Calculations on V7Mo2 (100) in #12 (t_film = 9.0 Å) with r2SCAN yield a work function of 3.81 eV.

With r2SCAN, we obtain for the (11-20) surface of BaAuO2 in P63/mmc (8.4 Å film) a work function of 4.62 eV.

Calculations on a slab model of the (110) surface of MoMnAs (thickness t ≈ 8 Å (ordered-cell indices), Cr substitution at the outermost Mn sites) with r2SCAN (remark: doubtful) yield a work function of 4.58 eV.

Calculations on YAuCuSi2 (100) in #119 (t_film = 10.1 Å) with HSEsol yield a work function of 4.26 eV.

Calculations on a slab model of the (110) surface of Pd8ZnIn2 (around 12 Å in thickness, indices relative to the ordered structure's axes) with HISS yield a work function of 4.44 eV.

With r2SCAN, we obtain for YRu4Sn6 (001) in #121 (t_film = 9.8 Å) a work function of 4.78 eV.

Calculations on Ta2Mo3 (110) in #123 (t_film = 6.7 Å) with LDA yield a work function of 4.59 eV.

With PBEsol, we obtain for LaIr2Ge2 (100) in #129 (t_film = 4.3 Å) a work function of 3.99 eV.

With r²SCAN+D3(BJ)-ATM, we obtain for Sr2Cu (010) in #12 (t_film = 6.4 Å) a work function of 2.75 eV.

Calculations on Ti2Ag5 (110) in #139 (t_film = 10.2 Å) with r2SCAN yield a work function of 3.95 eV.

Calculations on CaFeIrP2 (100) in #119 (t_film = 3.9 Å) with LDA (remark: doubtful: the cells may differ in a second way, such as a distortion that only some of them made, so their differences needn't come from the stated change) yield a work function of 3.92 eV.

With HSE06, we obtain for a slab model of the (100) surface of VRh8 (roughly 8 Å in thickness, corresponding to a {110} face of the cubic parent) a work function of 4.27 eV.

With PBEsol, we obtain for the (010) surface of MgPdGa in Pnma (8.3 Å film) a work function of 4.20 eV.

Calculations on the (10-10) surface of SrLa2 in P-3m1 (16.4 Å film) with HSE06 yield a work function of 2.64 eV.

With r2SCAN, we obtain for LaAuIn (110) in #62 (t_film = 8.1 Å) a work function of 3.28 eV.

Calculations on the (100) surface of YNiGe2 in Cmcm (6.1 Å film) with PBEsol yield a work function of 4.22 eV.

With PBEsol, we obtain for the (100) surface of Ta4Co5 in I4/mmm (8.0 Å film) a work function of 4.09 eV.

With PBEsol, we obtain for a slab model of the (010) surface of Nb2C (diniobium carbide) (roughly 8 angstroms thick) a work function of 3.46 eV.

Calculations on NiAu2Sn4 (001) in #12 (t_film = 5.8 Å) with r²SCAN+rVV10 yield a work function of 4.68 eV.

Calculations on a two-dimensional structure of Pd2Te2SeS in #156 (3-layer-thick film) with r2SCAN (remark: doubtful) yield a work function of 6.14 eV.

With PBEsol, we obtain for a slab model of the (100) surface of HfGe2BiO8 (around 10 angstroms thick, outermost oxygen swapped out for selenium) a work function of 5.78 eV.

Calculations on a (110)-oriented surface of NiMoO4 (nickel molybdate) in #63 (t_film = 9.4 Å) with PBEsol yield a work function of 4.52 eV.

With optPBE-vdW, we obtain for Zr3PtN (110) in #63 (t_film = 12.8 Å) a work function of 3.47 eV.

With r²SCAN+rVV10, we obtain for the (110) surface of V2MoCr in Fm-3m (12.6 Å film) a work function of 4.84 eV.